Computed values

low-density amorphous InGaZnO4 (5.24 g/cm³), O atom (of a hydroxyl; neighbours In at 2.17 Å (which has 6 O), In at 2.17 Å (6 O); H at 0.973 Å; 0.97 Å from the defect) at interstitial H (charge +1; as a hydroxyl; nearest metals In at 2.4 Å, In at 2.6 Å, Ga at 2.9 Å, Ga at 3.0 Å and Zn at 3.2 Å)
functional: HSE06 ΔSCF on r2SCAN geometries
remark: a learned potential made the glass; without the cell's charged background, about 0.2 eV higher per unit of positive charge
core-electron binding energy shift ΔCEBE of O 1s from the O mean in the defect-free film: 1.46 eV

a-In–Ga–Zn–O with cation ratio In:Ga:Zn = 1:1:2, O atom (neighbours Ga at 1.84 Å (which has 4 O), Zn at 2.06 Å (5 O), Zn at 2.08 Å (5 O), Zn at 2.15 Å (4 O)), quenched, defect-free, sample ID 3
functional: LAK ΔSCF on r2SCAN geometries
remark: not checked against measurements; a learned potential made the glass
core-electron binding energy shift ΔCEBE of O 1s from the O mean in the defect-free film: 0.05 eV

Al-doped HfO2/SiO2/Si(001), O atom (bonded to 1 Si at 1.64 Å and 2 Hf at 2.07 to 2.31 Å; 1.4 Å into the amorphous HfO2 from the SiO2/HfO2 interface nearest the channel's upper face) in a stack
functional: r2SCAN ΔSCF on HSE06 geometries
remark: atoms' shifts narrowly missed their lab check; one small model of the interface; includes this model's interface dipole
shift in oxygen 1s binding energy from the average for atoms inside the amorphous SiO2 layer atop the channel: -0.21 eV

TiN(001)/a-HfO2/TiN(001) MIM structure, O atom (bonded to 4 Hf at 2.16 to 2.37 Å; 4.4 Å into the amorphous HfO2 from the electrode's outer plane) in a stack
functional: PBEsol ΔSCF on r2SCAN geometries
remark: atoms' shifts narrowly missed their lab check; one small model of the interface; the stack has a lower, rebuilt form; the shift's zero is unsure by a few tenths of an eV
ΔEB(O 1s) relative to the a-HfO2 average taken 3–5.5 Å from the metal electrode: 0.37 eV
initial-state contribution to the O 1s core-level shift relative to the mean line in the amorphous HfO2 at 3 to 5.5 Å from the metal: 0.40 eV
electronic relaxation contribution to the O 1s BE shift vs. the average over oxygen atoms 3 to 5.5 Å from the metal in amorphous HfO2: -0.03 eV

non-crystalline Al2O3 layer over a non-crystalline InGaZnO4 underlayer, O atom (bonded to 1 H at 0.99 Å, 1 Zn at 2.04 Å and 2 In at 2.22 to 2.30 Å; bonded to the added H; 2.9 Å into the amorphous InGaZnO4 from the interface) at an O vacancy with added NH (charge +2; 1.4 Å into the amorphous InGaZnO4 from the interface) in a stack
functional: HSE06 ΔSCF
remark: atoms' shifts narrowly missed their lab check; one small model of the interface; includes a wider rearrangement of the stack; the passivant doesn't stay bonded at the defect
defect-induced shift in the O 1s binding energy of the same atom: 1.73 eV

a-InZnO (In:Zn = 2:1), O atom (neighbours In at 2.12 Å (which has 5 O), In at 2.15 Å (6 O), In at 2.39 Å (6 O), In at 2.40 Å (6 O)), quenched, defect-free, sample ID 2
functional: r2SCAN ΔSCF
remark: not checked against measurements; a learned potential made the glass
core-electron binding energy shift ΔCEBE of O 1s from the O mean in the defect-free film: 0.36 eV

non-crystalline ZrO2 layer over a non-crystalline Al2O3 underlayer, O atom (bonded to 1 H at 1.00 Å and 2 Al at 1.80 to 1.82 Å; bonded to the added H; 2.9 Å into the amorphous Al2O3 from the interface) at interstitial H (charge +1; 2.2 Å into the amorphous Al2O3 from the interface) in a stack
functional: r2SCAN ΔSCF on HSE06 geometries
remark: atoms' shifts narrowly missed their lab check; one small model of the interface; includes a wider rearrangement of the stack; includes this model's interface dipole
O 1s chemical shift from the average binding energy in the bulk-like region of the amorphous ZrO2 in the absence of the defect: 2.74 eV

a-InZnO (In:Zn = 5:1), O atom (neighbours In at 2.09 Å (which has 5 O), In at 2.11 Å (5 O), In at 2.35 Å (6 O), In at 2.39 Å (6 O)), quenched, defect-free, sample ID 2
functional: LAK ΔSCF on r2SCAN geometries
remark: not checked against measurements; a learned potential made the glass
core-electron binding energy shift ΔCEBE of O 1s from the O mean in the defect-free film: 0.58 eV

a-In–Ga–Zn–O with cation ratio In:Ga:Zn = 2:1:2, O atom (of a hydroxyl; neighbours Zn at 2.04 Å (which has 4 O), In at 2.23 Å (5 O), In at 2.41 Å (4 O); H at 0.984 Å; 0.98 Å from the defect) at interstitial H (charge -1; as a hydroxyl; nearest metals Zn at 2.6 Å, In at 2.7 Å, In at 2.7 Å, Zn at 2.9 Å and In at 2.9 Å)
functional: r2SCAN ΔSCF
remark: a learned potential made the glass; it may ionize in a larger cell; metals trap two of the electrons, and in HSE06 such forms are almost never as stable as charge +1; without the cell's charged background, about 0.2 eV higher per unit of positive charge
core-electron binding energy shift ΔCEBE of O 1s from the O mean in the defect-free film: 0.95 eV

amorphous In-Ga-Zn oxide (In:Ga:Zn = 2:1:1), O atom (neighbours Ga at 1.94 Å (which has 5 O), Zn at 2.00 Å (5 O), In at 2.10 Å (5 O)), defect-free, quenched sample 1
functional: r2SCAN ΔSCF
remark: not checked against measurements; a learned potential made the glass
core-electron binding energy shift ΔCEBE of O 1s from the O mean in the defect-free film: 0.23 eV

non-crystalline Al2O3 layer over a non-crystalline InGaZn4O7 underlayer, O atom (bonded to 2 Al at 1.79 to 1.89 Å and 1 Zn at 1.90 Å; 2.9 Å from the defect's centre; 0.1 Å into the amorphous InGaZn4O7 from the interface) at C on O's site with added H (charge +3; 1.8 Å into the amorphous InGaZn4O7 from the interface) in a stack
functional: r2SCAN ΔSCF on HSE06 geometries
remark: atoms' shifts narrowly missed their lab check; one small model of the interface; includes a wider rearrangement of the stack; a lower structure may be missing
defect-induced shift in the O 1s binding energy of the same atom: 0.20 eV

hydroxylated monoclinic HfO2(-111) surface (2.3 terminal OH/nm², 2.3 bridging OH/nm²), O atom (bonded to C and Si) of intact adsorbed (3-aminopropyl)triethoxysilane, adsorption density 0.76 nm⁻²
functional: PBEsol ΔSCF on r2SCAN+rVV10 geometries
remark: not checked against measurements; partly dissociated, with a bond stretched by over 18%; a bond of the surface opens
core-level O 1s binding-energy shift (relative to O bonded to C and Si in gaseous APTES): -0.86 eV